Calculated properties

Within DFT-PBEsol, ordered CaMg2Te0.5S2.5 in C2/m is found to have a longitudinal wave velocity of the polycrystalline aggregate of 6.185 km/s, a vt (polycrystal) of 3.635 km/s and a Debye temperature derived from elastic moduli of 439.1 K.